Computed values

compound	symmetry	case	functional	cell volume per atom [Å^3/atom]
Nb2O2IBr3	P1, triclinic	-	r²SCAN+rVV10	23.9
In2GaN3	Pm, monoclinic	-	r2SCAN	14.1
CsKBrI	R3m, rhombohedral	-	PET-OMat-S (machine-learned potential)	48.3
TaPt	Cmcm, orthorhombic	(010) plane strained biaxially by +1.5%	PET-OMAD-S (machine-learned potential)	16.5
HfW2AlN4	P3m1, trigonal	-	HSE06	11.9
Zr3TaC2N2	R-3m, rhombohedral	(0001) plane strained biaxially by +3%	HSE06	12.4
GaPSe4	P-42c	at 1.5 GPa	HSE06+D3	26.2
Ba2PtSe	P4/mmm, tetragonal	-	PET-MAD-S 1.6 (machine-learned potential)	34.6
Sr2Cu2CdO2Se2	I4/mmm	-	MACE-MPA-0 (machine-learned potential)	18.6
HfSc3Ga4Sb4	I4mm	-	HSE06	22.0
SrCaMgAsSb	Cmc2_1, orthorhombic	-	PET-OMAD-S (machine-learned potential)	28.7
NbWB2	Amm2, orthorhombic	-	MACE-MPA-0 (machine-learned potential)	11.0